Crystal & Space group & Method & Remark & Formation energy referenced to the P-3m1 phases of Fr3HF2 and Fr3HBr2 [meV per atom] \\
\hline
Fr6H2BrF3 & Cm & DFT-PBEsol & doubtful: the cell and its end members may not have kept one structure & 26.84 \\